Crystal  Symmetry  Case  Functional  Remark  Result
tetragonal RhPt  I4_1/amd  -  DFT-r2SCAN  -  density of states within about 0.4 eV of the Fermi level 1.540 states/eV per atom
PdAu2Ag5  Pbam  neutral Au vacancy, 32-atom cell  DFT-r2SCAN  -  density of states within about 0.4 eV of the Fermi level 0.274 states/eV per atom
Y8PtGe3Te4  R-3m  neutral Te vacancy (site 2 of 2), 32-atom cell  DFT-PBEsol  -  density of states within about 0.4 eV of the Fermi level 0.501 states/eV per atom
trigonal TiNi2Si6  P-3m1  substitutional hafnium on the titanium site, site fraction 1/4  DFT-PBEsol  -  density of states within about 0.4 eV of the Fermi level 0.382 states/eV per atom
InGa3NAs3  Pm  neutral As vacancy (next to 2 Ga and 2 In), 32-atom cell  r2SCAN+rVV10  -  density of states within about 0.4 eV of the Fermi level 0.125 states/eV per atom
tetragonal Zr3Pd2In  P4/mmm  -  AM05  -  density of states within about 0.4 eV of the Fermi level 0.924 states/eV per atom
Nb3S  Pm-3n  -  GFN1-xTB (tight binding)  -  density of states within about 0.4 eV of the Fermi level 2.551 states/eV per atom
rhombohedral Y2Ir3Ga  R-3m  neutral iridium on the yttrium site, supercell size: 48 atoms  r2SCAN+SOC  -  density of states within about 0.4 eV of the Fermi level 0.690 states/eV per atom
tetragonal Sc5P4O  I4  -  DFT-r2SCAN  -  density of states within about 0.4 eV of the Fermi level 0.212 states/eV per atom
Mg14NbBi  P-6m2  neutral Mg vacancy (next to 10 Mg and 2 Nb), 48-atom cell  r2SCAN+SOC  -  density of states within about 0.4 eV of the Fermi level 0.466 states/eV per atom
β-Nb2C  -  substitutional titanium on the niobium site, site fraction 1/18  r2SCAN+rVV10  -  density of states within about 0.4 eV of the Fermi level 0.485 states/eV per atom
MgFeCr4O8  Imm2  neutral Cr vacancy (site 1 of 2), 28-atom cell  DFT-HSE06  -  density of states within about 0.4 eV of the Fermi level 0.012 states/eV per atom; net spin moment of the cell 6 μB; largest spin moment on one atom 3.957 μB
HfPtNi4  F-43m  neutral Hf vacancy, 24-atom cell  DFT-PBEsol  doubtful  density of states within about 0.4 eV of the Fermi level 1.464 states/eV per atom
tetragonal TaW2  I4/mmm  -  DFT-HSE06  -  density of states within about 0.4 eV of the Fermi level 0.381 states/eV per atom
cubic IrSn2  Fm-3m  -  DFT-PBEsol  -  density of states within about 0.4 eV of the Fermi level 0.443 states/eV per atom
tetragonal Hf4ZrC2N3  I4mm  neutral zirconium vacancy, supercell size: 50 atoms  DFT-PBEsol  -  density of states within about 0.4 eV of the Fermi level 0.254 states/eV per atom
tetragonal BaCo6As4  I4/mmm  -  DFT-r2SCAN  -  density of states within about 0.4 eV of the Fermi level 0.613 states/eV per atom
tetragonal Ti2Mn2Ir2AlGe  P-4m2  -  DFT-r2SCAN  -  density of states within about 0.4 eV of the Fermi level 0.587 states/eV per atom; spin polarisation near the Fermi level -75.59 %; largest spin moment on one atom 0.669 μB
orthorhombic Ta4NbV3C8  Pmm2  neutral carbon vacancy (site 3 of 6), supercell size: 32 atoms  DFT-r2SCAN  -  density of states within about 0.4 eV of the Fermi level 0.417 states/eV per atom
tetragonal ScRh2Ni  P4/mmm  substitutional platinum on the nickel site, site fraction 1/8  optB88-vdW  -  density of states within about 0.4 eV of the Fermi level 1.044 states/eV per atom
orthorhombic Sr2CuO3  Immm  substitutional zirconium on the copper site, site fraction 1/5  AM05  -  density of states within about 0.4 eV of the Fermi level 0.247 states/eV per atom
BaIrGe3  I4mm  Ga substituting for Ge (4-fold site), 1 in 15  DFT-r2SCAN  -  density of states within about 0.4 eV of the Fermi level 0.424 states/eV per atom
tetragonal MnPd12Au3  P4/mmm  neutral palladium vacancy (site 2 of 5), supercell size: 32 atoms  DFT-r2SCAN  -  density of states within about 0.4 eV of the Fermi level 1.032 states/eV per atom; spin polarisation near the Fermi level -11.25 %; largest spin moment on one atom 4.273 μB
cubic TiTaWMo  F-43m  neutral molybdenum on the tungsten site, supercell size: 32 atoms  DFT (LDA)  -  density of states within about 0.4 eV of the Fermi level 1.195 states/eV per atom
monoclinic Sr3MgIn  C2/c  substitutional silicon on the indium site, site fraction 1/6  DFT-HSE06  -  density of states within about 0.4 eV of the Fermi level 0.562 states/eV per atom
triclinic Ca4Cu  P-1  -  DFT-HSE06  -  density of states within about 0.4 eV of the Fermi level 0.747 states/eV per atom
full-Heusler MnRu2Sb  -  substitutional chromium on the manganese site, site fraction 1/8  vdW-DF-cx  -  density of states within about 0.4 eV of the Fermi level 0.545 states/eV per atom; spin polarisation near the Fermi level 88.99 %; net spin moment of the cell 31.08 μB; largest spin moment on one atom 3.459 μB
monoclinic NiCu3Al  Cm  -  MS-B86bl  -  density of states within about 0.4 eV of the Fermi level 0.551 states/eV per atom; spin polarisation near the Fermi level -22.25 %; largest spin moment on one atom 0.377 μB
cubic Nb6RuAu  Pm-3  -  TASK  -  density of states within about 0.4 eV of the Fermi level 0.716 states/eV per atom
tetragonal LaRuRhAs2  I-4m2  neutral lanthanum vacancy, supercell size: 25 atoms  HISS  -  density of states within about 0.4 eV of the Fermi level 0.330 states/eV per atom
D03 Fe3Si  -  substitutional cobalt on the silicon site, site fraction 1/8  DFT-PBEsol  -  density of states within about 0.4 eV of the Fermi level 0.929 states/eV per atom; spin polarisation near the Fermi level 7.82 %; net spin moment of the cell 42.93 μB; largest spin moment on one atom 2.477 μB
A15 Ta3Au  Pm-3n  substitutional platinum on the gold site, site fraction 1/8  SG4  -  density of states within about 0.4 eV of the Fermi level 1.090 states/eV per atom